{"compound": "Li2SrI4", "space_group": "C2/m", "method": "r2SCAN+rVV10", "mean atomic volume [Å³ per atom]": 38}
{"compound": "ScHf2P", "space_group": "Cmcm", "method": "DFT (r2SCAN)", "nearest-neighbour bond length d(Hf–P) [Å]": 2.65, "nearest-neighbour bond length d(Sc–P) [Å]": 2.76}
{"compound": "Pb4Fe3O8Br", "space_group": "P4/mmm", "method": "r2SCAN+U shifted to the HSE06 gap", "threshold energy for direct absorption of 1 per micrometer [eV]": 2.92, "computed energy difference ΔE (absorption onset minus band gap) [eV]": 0.20, "threshold energy for direct absorption of 10 per micrometer [eV]": 3.64, "optical absorption coefficient for vertical transitions at a wavelength of 589 nm [per μm]": 0.00, "ideal solar cell efficiency for a 0.5 μm thick absorber with direct absorption only [%]": 5.2}
{"compound": "CaPdSb2", "space_group": "Cmcm", "method": "r2SCAN+rVV10", "occupation n_4d per Pd atom": 9.4, "Pd 4d-band center vs. EF (occupied states) [eV]": -3.57, "occupation n_5s per Sb atom": 1.7, "Sb 5s-band center vs. EF (occupied states) [eV]": -9.64, "occupation n_5p per Sb atom": 3.8, "Sb 5p-band center vs. EF (occupied states) [eV]": -3.35}